Cu diffusion along the Σ5 (210)[001] symmetric tilt grain boundary in fcc Al; r²SCAN (remark: this method missed its lab check); E_m(Cu_Al–V_Al) along [001]: 0.68 eV; E_m(Cu_Al–V_Al) along [1-20]: 0.78 eV; E_m^[001] (Cu interstitial/interstitialcy): 0.88 eV; E_m^[1-20] (Cu interstitial/interstitialcy): 1.19 eV